According to r2SCAN+D3(BJ)-ATM+SOC, neutral Mo on the Ru site (MoRu) (next to 3 Mo, 8 Ru and 1 W) in ordered W0.25Mo0.75Ru3 (P-6m2, hexagonal) (48-atom supercell) has a N(E) within ~0.4 eV of E_F of 0.940 states/eV per atom. According to PBEsol, the (010) surface of Cs2CdAsH (P21/m) (4.5 Å film) has an E_surf of 0.3 J m-2. At the vdW-DF-cx level, In substituting for Pb (site 3 of 3) in Pb3TiSn2O9 (P3m1) (1 in 6) (remark: doubtful) shows a calculated largest gap near E_F of 0.472 eV. At the PBEsol level, an As-on-S substitution (AsS) in Ga2S4Zn (P-42m, tetragonal) (1/16 substitution) shows a ΔE_sub of 2.1 eV.